{"compound": "layer of atomic N on the Rh(111) surface", "system": "5.3 nitrogen atoms per square nanometer", "method": "r2SCAN+rVV10 on rescaled rev-vdW-DF2 geometries", "remark": "the same calculation in rev-vdW-DF2 missed its lab check on pure metals; the slab may have a lower magnetic state", "mean adsorption energy per N atom (N taken from gaseous NH3 minus 3/2 H2, negative if exothermic) [eV]": 0.55}